DFT results

- MnPaAsO6 (P-31c): hybrid DFT (HSE06) calculated energy gap 4.07 eV
- Ni2RuS4 (Imma): DFT (r2SCAN) (ρλ)_max (worst transport axis) 28.1 ×10⁻¹⁶ Ω m², current spin polarization -11 %